* m-HfO2 (111) slab in vacuum (P21/c, 5 cation layers), 1×2 in-plane supercell, unpassivated: r2SCAN+rVV10 (remark: not checked against measurements) mean cation Bader charge in cation layer 1 (counted from the surface, mean of both faces) 2.62 e, mean cation Bader charge in cation layer 2 (counted from the surface, mean of both faces) 2.65 e, mean cation Bader charge in cation layer 3 (counted from the surface, mean of both faces) 2.65 e
* slab model of the orthorhombic Pca21 Hf0.5Zr0.5O2 (100) surface (free-standing, 6 cation layers), polar axis along c, alternating Hf and Zr planes, 4 H2O adsorbed per 26 Å² surface cell on each side: r2SCAN+rVV10 (remark: not checked against measurements) mean cation Bader charge in cation layer 1 (counted from the polarization's positive face) 2.69 e, mean cation Bader charge in cation layer 2 (counted from the polarization's positive face) 2.67 e, mean cation Bader charge in cation layer 3 (counted from the polarization's positive face) 2.67 e, mean cation Bader charge in cation layer 4 (counted from the polarization's positive face) 2.67 e, mean cation Bader charge in cation layer 5 (counted from the polarization's positive face) 2.67 e, mean cation Bader charge in cation layer 6 (counted from the polarization's positive face) 2.69 e